With r2SCAN+rVV10, we obtain for V4TiSSe9 (P3m1) (remark: doubtful: the result may have an error that comes from the set-up or the analysis) an elastic constant C11 of 88.65 GPa, an elastic constant C12 of 59.09 GPa and an elastic constant C44 of -136.9 GPa. With SevenNet-l3i5 (machine-learned potential), we obtain for trigonal intermetallic SnNi3Au3In3 (P3m1) an elastic constant C11 of 95.87 GPa, an elastic constant C12 of 75.52 GPa, an elastic constant C13 of 43.21 GPa, an elastic constant C33 of 54.71 GPa and an elastic constant C44 of -41.35 GPa. Calculations on trigonal rubidium sodium rhodium fluoride (RbNaRhF6) (P312) with DFT-HSE06 yield an elastic constant C11 of -100.3 GPa, an elastic constant C12 of 158.0 GPa, an elastic constant C13 of 14.85 GPa, an elastic constant C33 of 27.72 GPa, an elastic constant C44 of 12.35 GPa and a largest local spin magnetic moment μ_spin of 0.696 μB. With SevenNet-l3i5 (machine-learned potential), we obtain for tetragonal intermetallic TaAu (P4/mmm) an elastic constant C11 of 178.9 GPa, an elastic constant C12 of 193.6 GPa, an elastic constant C13 of 193.3 GPa, an elastic constant C33 of 253.9 GPa and an elastic constant C44 of 71.02 GPa.